Simulation summary

According to r2SCAN+rVV10, the reaction O-TaCl4* + H → O-TaCl3* + HCl (ligand's removal by a hydrogen atom; following O-H* + TaCl5 → O-TaCl4* + HCl; the grafted Ta is bonded to one O and one OH of the surface) on SiO2(101) (α-cristobalite, 4.9 single silanols/nm²) (slab area 1.63 nm² per cell) has a ZPE correction to the activation energy relative to the adsorbed state of 0.01 eV, a ZPE(TS) − ZPE(separated reactants) of 0.03 eV and a ZPE contribution to ΔE_rxn (separated products relative to separated reactants) of 0.14 eV.